Σ5 (001) twist grain boundary in fcc Ir
functional: r2SCAN
minimum Ir–Ir separation: 2.50 Å

Ir3Si4 (Pnma, orthorhombic)
functional: rev-vdW-DF2
nearest-neighbour Ir-Ir distance: 2.918 Å
nearest Ir–Si separation: 2.325 Å
nearest-neighbour Si-Si distance: 2.628 Å

IrO2 (P42/mnm)
functional: rev-vdW-DF2
nearest-neighbour Ir-Ir distance: 3.179 Å
nearest Ir–O separation: 1.965 Å
nearest-neighbour O-O distance: 2.436 Å

Ir2Si (Pnma, orthorhombic)
functional: rev-vdW-DF2
nearest-neighbour Ir-Ir distance: 2.760 Å
nearest Ir–Si separation: 2.413 Å
nearest-neighbour Si-Si distance: 3.339 Å